Calculated properties

According to r2SCAN meta-GGA, O-site-doped In2O3 (Ia-3) with [I]/([I] + [O]) = 1.04% (4.8×10²⁰ cm⁻³) (periodic array of neutral dopants, at the undoped r2SCAN lattice, site symmetry 1) (remark: not checked against measurements) has an average bond length around I of 2.688 angstrom, a shortest bond length around I of 2.565 angstrom, a longest bond length around I of 2.805 angstrom, a displacement of the I atom from its ideal lattice site of 0.47 angstrom and an average bond length of the replaced host atom before doping of 2.188 angstrom.
According to r2SCAN meta-GGA, O-site-doped In2O3 (Ia-3) with [I]/([I] + [O]) = 2.08% (9.5×10²⁰ cm⁻³) (periodic array of neutral dopants, at the undoped r2SCAN lattice, site symmetry 1) (remark: not checked against measurements) has an average bond length around I of 2.683 angstrom, a shortest bond length around I of 2.563 angstrom, a longest bond length around I of 2.804 angstrom, a displacement of the I atom from its ideal lattice site of 0.48 angstrom and an average bond length of the replaced host atom before doping of 2.188 angstrom.